DFT results

We ran DD-PBE0 on HSE06 geometries on a Zr_Hf-S_O pair in monoclinic HfO2 (S = 1/2 center of charge +1 and roughly C1 symmetry, on the O site coordinated by 3 Hf at 2.08 Å on average) (remark: this charge is never the stable one) and found that its sum of Hf atomic spin populations is 0.00 electrons, its sum of O atomic spin populations is 0.43 electrons, its sum of S atomic spin populations is 0.54 electrons and its sum of Zr atomic spin populations is 0.02 electrons.